{"formula": "Ga on As's site near the interface of Al2O3 on cation-terminated In0.5Ga0.5As(001)", "case": "0.7 Å into the In0.5Ga0.5As from interface 2, the lower cation-terminated (001) face of In0.5Ga0.5As against Al2O3, at a site bonded to 2 Ga + 2 In", "xc": "HISS", "remark": "one site in one model; a metastable level in HSE06; includes a wider rearrangement of the stack; the defect moves or rebonds away from this site; not converged with the cell's size; the same calculation in HSE06 missed its lab check", "defect transition level (+2/+1) above EV of In0.5Ga0.5As [eV]": 0.84, "defect transition level (+1/0) above EV of In0.5Ga0.5As [eV]": 0.56}